Computed values

Calculations on Cu2InBSe4 [I-4] with derived from AMSET without the carriers' screening of phonons (r2SCAN's bands fitted to HSE06's, with spin-orbit coupling), and from the phonons' Boltzmann equation (r2SCAN) yield a ZT_max (p-type, T = 600 K, κph scaled from 300 K) of 0.539. Calculations on ScV5Ge5 [C2/m] with r2SCAN meta-GGA yield a volume of 14.9 Å^3/atom. With r2SCAN meta-GGA, we obtain for Li3TbP2 [P-3m1] (remark: 4f levels left out) a calculated band gap Eg of 0.49 eV. Calculations on YMoB4 [Pbam] with perturbation theory (r2SCAN) yield an optical dielectric constant (AMSET input) of 30.1.